Compound  Symmetry  Method  Single-crystal elastic constant C33 [GPa]  Single-crystal elastic constant C44 [GPa]  Poisson's ratio (Voigt–Reuss–Hill average)
Cu12 Pt3 Rh1  P4/mmm, No. 123  DFT-PBEsol  236.2  94.99  0.366